Relaxed structures from a DFT study of Na on Zn's site at the threading mixed (a+c) dislocation in ZnO (P63mc)

They can include metastable forms and reference structures, such as a clean host or a free molecule. Learned potentials proposed many of the starting structures, and made any amorphous part.

The defect in the dipole's cell (NaO336Zn335, charge -1), relaxed in r2SCAN:
672
Lattice="19.4025 -19.5811 2.2742 19.1206 19.5811 -3.3933 0 0 10.4225" pbc="T T T"
O 21.899 9.296 -1.951
O 17.098 12.104 -2.003
O 23.554 12.123 -1.981
O 15.598 14.989 -1.955
O 20.346 12.103 -1.919
Zn 28.379 7.472 -1.765
O 18.891 14.913 -1.817
O 22.132 14.926 -1.809
Zn 13.813 10.289 -1.652
Zn 26.737 10.242 -1.611
O 17.653 17.717 -1.61
O 20.869 17.713 -1.601
Zn 15.413 7.354 -1.502
Zn 15.459 13.073 -1.458
Zn 26.927 4.725 -1.35
Zn 25.177 7.471 -1.422
Zn 17.023 10.209 -1.416
Zn 23.524 10.253 -1.38
Zn 25.185 13.055 -1.396
Zn 18.701 7.416 -1.299
Zn 21.966 7.45 -1.27
Zn 20.285 10.225 -1.319
Zn 18.713 13.016 -1.293
Zn 21.962 13.037 -1.274
Zn 17.245 15.824 -1.18
Zn 20.53 4.662 -1.093
Zn 23.762 4.673 -1.136
Zn 20.512 15.824 -1.121
Zn 35.77 0.906 -0.99
Zn 32.669 1.106 -0.974
Zn 28.904 2.089 -1.045
Zn 25.773 1.914 -0.902
Zn 19.263 18.62 -0.893
Zn 19.367 1.904 -0.809
Zn 22.573 1.9 -0.822
O 32.979 4.834 -0.817
Zn 30.625 -0.482 -0.705
Zn 21.337 -0.889 -0.475
Zn 24.534 -0.886 -0.504
Zn 27.696 -0.832 -0.512
O 8.456 1.941 -0.506
O 11.655 1.886 -0.52
Zn 34.558 3.795 -0.495
O 7.222 4.707 -0.28
Zn 26.586 -3.662 -0.156
Zn 13.012 0.557 -0.202
O 31.694 -4.404 -0.125
O 10.553 4.625 -0.114
O 9.028 7.478 -0.074
Zn 29.875 -3.522 0.037
Zn 3.653 0.914 0.033
Zn 6.85 0.931 0.02
Zn 10.03 0.876 0.01
Na 31.536 3.417 0.049
O 29.821 4.799 -0.032
O 10.693 10.32 0.067
Zn 28.384 -6.422 0.164
Zn 17.035 -3.744 0.155
O 12.306 7.387 0.18
O 28.268 7.545 0.193
Zn 5.584 3.734 0.25
Zn 8.834 3.714 0.316
O 13.867 10.305 0.345
O 13.957 4.406 0.366
Zn 7.36 6.543 0.443
O 26.658 10.302 0.356
Zn 31.615 -6.32 0.474
Zn 12.127 3.571 0.527
O 15.472 7.361 0.497
O 25.127 7.482 0.545
O 15.506 13.105 0.532
O 12.336 -4.734 0.637
O 26.856 4.694 0.608
Zn 10.593 6.47 0.614
Zn 29.96 6.581 0.583
O 17.057 10.227 0.572
O 23.486 10.282 0.593
O 25.12 13.118 0.577
Zn 15.581 -6.586 0.68
O 33.83 -1.741 0.678
O 18.724 7.403 0.687
O 21.957 7.441 0.707
O 20.284 10.24 0.661
O 18.722 13.05 0.69
O 21.934 13.079 0.703
O 10.735 -7.491 0.797
O 17.253 4.551 0.789
O 23.752 4.638 0.838
Zn 12.229 9.282 0.805
Zn 28.337 9.379 0.808
O 17.268 15.878 0.81
Zn 33.326 -3.649 0.879
O 28.986 1.951 0.923
O 20.54 4.619 0.893
Zn 13.825 6.327 0.949
O 20.494 15.878 0.863
Zn 14.043 -3.953 1.043
O 35.77 0.986 0.994
O 32.598 1.292 0.989
Zn 13.795 12.201 0.969
O 25.8 1.838 1.08
Zn 28.571 3.862 1.127
Zn 26.8 6.583 1.071
Zn 15.398 9.266 1.082
Zn 25.132 9.343 1.133
O 19.239 18.681 1.087
O 7.588 -7.471 1.191
Zn 12.417 -6.603 1.217
O 9.294 -4.688 1.217
O 30.609 -0.564 1.236
O 16.173 1.724 1.199
O 19.383 1.83 1.177
O 22.593 1.84 1.162
Zn 17.068 12.101 1.215
Zn 17.08 6.473 1.266
Zn 23.599 6.53 1.329
Zn 18.66 9.295 1.261
Zn 21.916 9.32 1.283
Zn 20.337 12.1 1.311
Zn 23.567 12.126 1.257
Zn 15.564 14.947 1.25
Zn 10.814 -9.354 1.39
Zn 35.485 -0.926 1.401
Zn 15.587 3.628 1.37
Zn 20.357 6.521 1.385
Zn 18.872 14.885 1.406
Zn 22.119 14.904 1.422
O 6.197 -4.637 1.48
O 11.337 -1.949 1.526
O 21.351 -0.964 1.508
O 24.555 -0.963 1.475
O 27.716 -0.926 1.455
Zn 25.395 3.732 1.483
O 34.485 3.873 1.475
O 14.937 -1.358 1.572
O 18.132 -1.017 1.571
Zn 32.488 -0.649 1.601
Zn 18.909 3.726 1.567
Zn 22.177 3.732 1.59
Zn 17.636 17.664 1.617
Zn 20.847 17.676 1.627
Zn 9.249 -6.579 1.706
O 8.167 -1.823 1.667
Zn 10.944 -3.839 1.768
O 23.359 -3.755 1.794
O 26.627 -3.749 1.835
O 4.961 -1.835 1.759
O 12.969 0.586 1.752
Zn 27.489 1.023 1.789
Zn 34.224 1.965 1.785
O 20.139 -3.759 1.872
Zn 17.831 0.908 1.941
Zn 21.008 0.946 1.91
Zn 24.23 0.952 1.869
Zn 30.727 1.577 1.862
O 20.144 -14.892 2.026
O 23.358 -14.882 1.96
O 21.904 -6.548 2.041
O 25.149 -6.536 2.017
O 29.962 -3.653 2.041
O 3.673 0.958 2.015
O 6.877 0.983 2
O 10.048 0.952 1.982
O 21.894 -12.115 2.112
O 25.145 -12.095 2.089
O 23.566 -9.325 2.106
O 16.97 -3.875 2.116
Zn 7.82 -3.716 2.097
Zn 14.854 0.64 2.122
O 17.001 -14.839 2.203
O 20.335 -9.343 2.208
O 26.832 -9.298 2.152
O 18.692 -6.588 2.23
O 28.422 -6.474 2.152
Zn 4.625 -3.724 2.238
Zn 22.973 -1.852 2.223
Zn 26.175 -1.834 2.22
Zn 29.4 -1.713 2.191
O 5.607 3.781 2.235
Zn 19.854 -18.699 2.342
O 18.681 -12.095 2.27
Zn 19.776 -1.858 2.286
O 31.285 3.568 2.287
O 8.875 3.781 2.307
Zn 16.595 -1.967 2.385
Zn 13.064 -1.47 2.351
Zn 9.83 -0.976 2.355
Zn 6.584 -0.922 2.437
Zn 32.87 4.602 2.403
O 7.383 6.579 2.426
Zn 21.764 -15.878 2.545
O 17.108 -9.324 2.473
O 31.677 -6.33 2.479
Zn 21.773 -4.646 2.537
Zn 24.995 -4.625 2.509
Zn 3.356 -0.938 2.482
O 12.208 3.675 2.531
O 15.465 -12.06 2.588
O 15.486 -6.535 2.645
Zn 28.288 -4.54 2.628
O 10.635 6.504 2.602
O 29.83 6.517 2.564
Zn 18.578 -15.901 2.653
Zn 23.527 -13.055 2.68
Zn 25.198 -10.232 2.741
Zn 23.538 -7.442 2.685
Zn 26.781 -7.4 2.725
Zn 18.634 -4.693 2.715
Zn 11.732 1.739 2.699
Zn 2.069 1.855 2.734
Zn 5.277 1.883 2.711
Zn 8.489 1.873 2.725
Zn 20.306 -13.077 2.765
Zn 21.974 -10.267 2.774
Zn 28.437 -10.224 2.846
Zn 20.347 -7.475 2.797
O 12.272 9.281 2.802
O 28.252 9.322 2.776
O 13.909 -9.288 2.885
Zn 30.028 -7.351 2.925
O 13.843 -3.659 2.892
O 33.406 -3.587 2.887
Zn 7.232 4.676 2.945
Zn 17.113 -13.046 2.982
Zn 18.765 -10.263 2.952
O 13.878 6.324 2.953
O 26.689 6.509 3.044
O 13.852 12.19 2.971
O 12.289 -12.018 3.063
Zn 17.159 -7.47 3.085
Zn 31.584 -4.399 3.055
O 28.322 3.657 3.103
Zn 10.532 4.581 3.096
Zn 9.001 7.472 3.144
O 15.439 9.245 3.079
O 25.079 9.311 3.104
O 12.326 -6.495 3.184
Zn 15.504 -4.652 3.198
Zn 30.034 4.665 3.218
O 18.675 9.276 3.246
O 17.1 12.102 3.207
O 23.553 12.125 3.23
Zn 15.574 -10.251 3.288
O 17.111 6.433 3.256
O 23.538 6.476 3.305
O 21.897 9.297 3.26
Zn 10.65 10.328 3.281
O 20.345 12.103 3.292
O 15.602 14.984 3.253
Zn 13.938 -13.042 3.407
O 10.72 -9.261 3.354
O 35.465 -0.867 3.38
O 15.647 3.55 3.377
O 20.343 6.476 3.366
Zn 12.239 7.376 3.388
Zn 28.359 7.473 3.421
O 18.891 14.913 3.394
O 22.132 14.926 3.402
Zn 13.999 -7.462 3.547
O 25.281 3.638 3.455
Zn 13.843 4.403 3.546
O 32.423 -0.623 3.564
O 18.909 3.658 3.558
O 22.125 3.658 3.572
Zn 26.733 10.245 3.599
Zn 13.813 10.287 3.56
O 17.653 17.717 3.603
O 20.87 17.712 3.61
Zn 12.397 -10.211 3.742
O 9.156 -6.491 3.674
O 10.802 -3.694 3.733
Zn 15.412 7.353 3.709
O 27.362 0.888 3.778
O 30.599 1.292 3.811
O 34.215 2.066 3.763
Zn 26.895 4.727 3.835
Zn 25.167 7.475 3.79
Zn 17.023 10.209 3.795
Zn 23.521 10.255 3.831
Zn 15.46 13.069 3.752
Zn 25.184 13.057 3.815
Zn 12.507 -4.67 3.886
Zn 33.826 -1.866 3.889
O 17.787 0.835 3.918
O 20.955 0.866 3.89
O 24.146 0.858 3.851
Zn 18.699 7.416 3.912
Zn 21.96 7.451 3.94
Zn 20.283 10.226 3.892
Zn 18.713 13.016 3.918
Zn 21.961 13.038 3.937
Zn 10.835 -7.444 4.044
Zn 17.217 4.605 3.998
Zn 17.245 15.823 4.03
O 7.73 -3.629 4.069
O 14.774 0.587 4.083
Zn 20.524 4.662 4.119
Zn 23.748 4.675 4.075
Zn 20.512 15.824 4.09
O 4.571 -3.658 4.216
O 22.922 -1.925 4.202
O 26.127 -1.925 4.198
O 29.305 -1.899 4.177
Zn 35.737 0.905 4.222
Zn 28.886 2.096 4.185
O 19.862 -18.642 4.324
O 19.723 -1.932 4.264
O 12.972 -1.323 4.316
O 9.738 -0.88 4.342
Zn 32.535 1.273 4.267
Zn 25.765 1.909 4.306
Zn 19.265 18.62 4.317
Zn 7.633 -7.457 4.436
O 16.593 -2.095 4.363
O 6.514 -0.845 4.419
Zn 16.158 1.857 4.409
Zn 19.366 1.903 4.402
Zn 22.569 1.899 4.388
O 32.874 4.796 4.43
O 21.768 -15.831 4.525
Zn 9.328 -4.715 4.465
O 21.714 -4.691 4.512
O 24.964 -4.67 4.492
O 3.311 -0.875 4.463
Zn 30.655 -0.561 4.496
O 18.554 -15.834 4.631
O 28.291 -4.603 4.628
O 20.295 -13.038 4.741
O 23.532 -13.02 4.659
O 21.955 -10.249 4.748
O 25.204 -10.217 4.722
O 23.517 -7.452 4.662
O 26.793 -7.415 4.713
O 18.54 -4.752 4.682
Zn 6.195 -4.657 4.719
Zn 21.336 -0.89 4.736
Zn 24.534 -0.89 4.707
Zn 27.703 -0.839 4.694
O 2.028 1.908 4.712
O 5.239 1.939 4.69
O 8.454 1.942 4.705
O 11.655 1.886 4.691
Zn 34.54 3.787 4.67
O 28.468 -10.212 4.836
O 20.292 -7.485 4.767
Zn 11.255 -2.072 4.767
Zn 14.902 -1.289 4.806
Zn 18.117 -0.91 4.795
O 18.723 -10.248 4.922
O 30.083 -7.362 4.927
Zn 8.129 -1.875 4.897
O 7.22 4.707 4.932
O 17.085 -13 4.951
Zn 23.341 -3.686 5.021
Zn 4.933 -1.871 4.989
Zn 13.011 0.557 5.009
Zn 18.276 -17.732 5.082
O 17.073 -7.506 5.052
O 31.692 -4.411 5.086
Zn 20.143 -3.68 5.105
Zn 26.586 -3.667 5.054
O 10.552 4.625 5.097
O 9.028 7.477 5.137
Zn 23.384 -14.914 5.193
Zn 25.134 -6.484 5.248
O 15.351 -4.768 5.151
Zn 3.647 0.916 5.244
Zn 6.848 0.931 5.231
Zn 10.029 0.877 5.221
O 29.821 4.798 5.189
Zn 20.178 -14.93 5.265
Zn 21.924 -12.122 5.349
Zn 25.148 -12.098 5.319
O 15.5 -10.265 5.255
Zn 23.574 -9.3 5.34
Zn 21.913 -6.495 5.276
Zn 29.867 -3.545 5.256
O 10.693 10.318 5.278
Zn 17.022 -14.893 5.448
O 13.858 -13.049 5.381
Zn 20.371 -9.324 5.449
Zn 26.813 -9.277 5.378
Zn 28.381 -6.432 5.377
Zn 17.034 -3.745 5.367
O 12.305 7.386 5.391
O 28.239 7.549 5.387
Zn 18.736 -12.119 5.51
O 13.894 -7.511 5.512
Zn 18.733 -6.541 5.473
Zn 5.581 3.735 5.461
Zn 8.832 3.714 5.528
Zn 31.551 4.061 5.558
O 13.957 4.406 5.577
O 13.866 10.303 5.556
O 26.653 10.305 5.567
O 12.306 -10.255 5.708
Zn 17.17 -9.353 5.714
Zn 31.615 -6.326 5.686
Zn 12.126 3.571 5.739
Zn 7.359 6.542 5.654
O 15.471 7.36 5.709
O 15.508 13.098 5.742
Zn 15.536 -12.15 5.81
O 12.336 -4.734 5.848
O 26.849 4.707 5.802
Zn 10.593 6.469 5.826
Zn 29.924 6.647 5.787
O 25.118 7.485 5.758
O 17.057 10.224 5.783
O 23.482 10.284 5.804
O 25.119 13.119 5.788
Zn 15.579 -6.587 5.891
O 33.84 -1.754 5.891
O 18.722 7.402 5.899
O 21.953 7.443 5.917
O 20.282 10.24 5.872
O 18.722 13.05 5.902
O 21.933 13.08 5.915
O 10.735 -7.491 6.009
O 17.253 4.551 6.001
Zn 12.229 9.281 6.017
Zn 28.328 9.383 6.021
O 17.267 15.876 6.021
Zn 13.996 -9.364 6.13
Zn 33.33 -3.66 6.084
O 20.538 4.619 6.104
O 23.75 4.641 6.05
O 20.494 15.877 6.074
O 35.772 0.987 6.206
O 32.6 1.295 6.242
O 28.977 1.966 6.155
Zn 13.824 6.327 6.161
Zn 13.795 12.199 6.181
Zn 12.388 -12.121 6.295
Zn 14.043 -3.953 6.256
O 25.8 1.846 6.291
Zn 26.783 6.591 6.296
Zn 15.398 9.265 6.294
Zn 25.127 9.347 6.346
O 19.238 18.679 6.298
O 7.587 -7.469 6.402
Zn 12.417 -6.603 6.427
O 9.294 -4.687 6.428
O 30.609 -0.571 6.441
O 16.172 1.723 6.41
O 19.383 1.83 6.389
O 22.593 1.841 6.372
Zn 28.508 3.851 6.36
Zn 17.07 12.097 6.427
Zn 17.079 6.472 6.478
Zn 23.591 6.533 6.543
Zn 18.66 9.294 6.473
Zn 21.914 9.321 6.495
Zn 20.337 12.1 6.522
Zn 23.566 12.127 6.469
Zn 15.569 14.936 6.464
Zn 10.811 -9.353 6.602
Zn 35.488 -0.924 6.616
Zn 15.586 3.628 6.582
O 34.509 3.888 6.639
Zn 20.354 6.521 6.598
Zn 18.873 14.885 6.617
Zn 22.119 14.904 6.634
O 6.197 -4.636 6.691
O 11.336 -1.949 6.737
O 21.352 -0.963 6.719
O 24.557 -0.96 6.687
O 27.72 -0.93 6.663
Zn 25.389 3.738 6.695
O 14.936 -1.359 6.784
O 18.132 -1.018 6.783
Zn 32.49 -0.667 6.785
Zn 18.908 3.725 6.779
Zn 22.175 3.733 6.802
Zn 17.634 17.662 6.827
Zn 20.847 17.674 6.838
Zn 9.248 -6.578 6.917
O 8.167 -1.823 6.878
Zn 10.944 -3.839 6.979
O 23.359 -3.754 7.006
O 26.626 -3.75 7.046
O 4.961 -1.834 6.97
O 12.97 0.587 6.963
Zn 27.478 1.01 6.995
Zn 30.736 1.561 7.006
Zn 34.239 1.986 6.986
O 18.231 -17.674 7.058
O 20.139 -3.759 7.083
Zn 21.009 0.946 7.121
Zn 24.23 0.954 7.08
O 20.132 -14.892 7.238
O 23.353 -14.883 7.172
O 25.149 -6.536 7.229
Zn 17.831 0.907 7.152
O 3.674 0.958 7.225
O 6.877 0.983 7.211
O 10.048 0.953 7.194
O 21.894 -12.116 7.323
O 25.144 -12.096 7.301
O 23.567 -9.325 7.317
O 21.904 -6.547 7.252
O 16.969 -3.877 7.327
Zn 7.82 -3.715 7.308
O 29.96 -3.655 7.259
Zn 14.854 0.639 7.333
O 16.973 -14.828 7.416
O 20.337 -9.342 7.419
O 26.832 -9.299 7.364
O 18.693 -6.589 7.441
O 28.422 -6.476 7.365
Zn 4.624 -3.723 7.449
Zn 22.974 -1.85 7.434
Zn 26.177 -1.836 7.429
Zn 29.406 -1.715 7.408
O 31.35 3.693 7.397
O 5.608 3.781 7.446
O 18.683 -12.094 7.479
Zn 19.777 -1.857 7.497
O 8.876 3.781 7.518
Zn 19.841 -18.693 7.551
Zn 16.594 -1.968 7.597
Zn 13.063 -1.469 7.563
Zn 9.83 -0.976 7.566
Zn 6.584 -0.922 7.649
O 7.383 6.58 7.637
O 17.11 -9.325 7.682
O 31.677 -6.334 7.69
Zn 21.773 -4.645 7.748
Zn 24.994 -4.626 7.72
Zn 3.356 -0.938 7.693
O 12.209 3.675 7.743
Zn 33.046 4.684 7.716
O 29.847 6.544 7.748
Zn 21.756 -15.877 7.754
O 15.48 -12.062 7.78
Zn 28.285 -4.543 7.841
O 10.635 6.505 7.814
Zn 18.56 -15.896 7.858
Zn 23.527 -13.056 7.892
Zn 23.537 -7.442 7.896
Zn 26.779 -7.402 7.938
O 15.485 -6.539 7.856
Zn 18.634 -4.693 7.926
Zn 11.732 1.739 7.91
Zn 2.07 1.856 7.944
Zn 5.278 1.884 7.922
Zn 8.489 1.874 7.936
Zn 20.308 -13.078 7.976
Zn 21.975 -10.267 7.985
Zn 25.197 -10.233 7.952
Zn 20.347 -7.474 8.008
O 12.272 9.283 8.013
O 28.256 9.316 7.986
Zn 28.436 -10.225 8.058
O 13.909 -9.297 8.096
Zn 30.028 -7.353 8.138
O 13.842 -3.662 8.104
O 33.411 -3.607 8.09
Zn 17.127 -13.041 8.203
Zn 18.769 -10.261 8.163
Zn 7.233 4.677 8.156
O 13.879 6.325 8.165
O 13.851 12.193 8.183
O 12.279 -12.024 8.261
Zn 17.16 -7.471 8.295
Zn 31.585 -4.403 8.267
O 28.358 3.672 8.311
Zn 10.532 4.581 8.307
O 26.709 6.506 8.264
O 15.439 9.246 8.291
O 25.082 9.308 8.316
O 12.326 -6.5 8.395
Zn 15.504 -4.655 8.41
Zn 9.002 7.474 8.356
Zn 15.581 -10.249 8.498
Zn 30.052 4.724 8.483
O 17.112 6.433 8.468
O 23.545 6.476 8.517
O 18.675 9.276 8.457
Zn 10.65 10.331 8.493
Zn 13.966 -12.98 8.584
O 10.718 -9.268 8.568
O 35.455 -0.87 8.597
O 15.649 3.55 8.589
O 20.346 6.477 8.579
Zn 12.24 7.377 8.599
O 25.304 3.647 8.667
Zn 13.999 -7.467 8.757
O 32.389 -0.7 8.752
O 18.912 3.659 8.769
O 22.134 3.661 8.783
Zn 13.844 4.403 8.757
O 9.157 -6.493 8.885
O 10.802 -3.696 8.944
Zn 12.398 -10.214 8.956
O 27.373 0.894 8.984
O 30.684 1.382 8.99
O 34.253 2.07 8.964
Zn 12.506 -4.674 9.097
Zn 33.829 -1.9 9.099
O 17.788 0.836 9.129
O 20.958 0.868 9.101
O 24.153 0.864 9.061
Zn 17.219 4.605 9.209
Zn 10.834 -7.448 9.255
O 7.73 -3.63 9.28
O 14.775 0.587 9.294
O 4.571 -3.658 9.427
O 22.924 -1.922 9.412
O 26.128 -1.92 9.407
O 29.314 -1.865 9.39
O 19.865 -18.644 9.533
O 19.724 -1.93 9.475
O 12.972 -1.323 9.527
Zn 7.631 -7.455 9.649
O 16.594 -2.094 9.574
O 9.739 -0.88 9.554
O 6.515 -0.846 9.63
Zn 16.159 1.857 9.62
O 21.771 -15.831 9.735
Zn 9.329 -4.716 9.676
O 21.716 -4.689 9.723
O 24.966 -4.668 9.703
O 3.311 -0.876 9.674
O 18.562 -15.833 9.834
O 28.297 -4.59 9.839
O 23.533 -13.019 9.871
O 25.205 -10.215 9.933
O 23.518 -7.45 9.873
O 26.796 -7.41 9.925
O 18.541 -4.75 9.893
Zn 6.195 -4.656 9.931
O 2.036 1.908 9.922
O 5.242 1.939 9.901
O 20.295 -13.036 9.952
O 21.956 -10.248 9.959
O 28.469 -10.211 10.047
O 20.294 -7.483 9.978
Zn 11.256 -2.073 9.978
Zn 14.903 -1.289 10.017
Zn 18.118 -0.909 10.006
O 18.726 -10.246 10.132
O 30.084 -7.358 10.139
Zn 8.13 -1.876 10.108
O 17.083 -12.993 10.169
Zn 23.342 -3.683 10.233
Zn 4.934 -1.871 10.2
Zn 18.281 -17.731 10.287
O 17.076 -7.502 10.262
Zn 20.145 -3.678 10.316
Zn 23.386 -14.913 10.404
O 15.353 -4.767 10.363
Zn 20.184 -14.929 10.477
O 13.869 -12.999 10.54
Zn 25.149 -12.096 10.53
O 15.507 -10.254 10.463
Zn 21.915 -6.493 10.488
Zn 25.135 -6.482 10.459
Zn 21.925 -12.121 10.561
Zn 23.575 -9.299 10.552
Zn 26.815 -9.273 10.589
Zn 17.043 -14.891 10.662
Zn 18.739 -12.116 10.726
Zn 20.373 -9.322 10.661
O 13.896 -7.507 10.721
Zn 18.735 -6.538 10.685
O 12.312 -10.251 10.919
Zn 17.177 -9.346 10.928
Zn 15.545 -12.13 11.048
Zn 14 -9.359 11.343
Zn 12.415 -12.114 11.527
O 18.253 -17.675 12.264
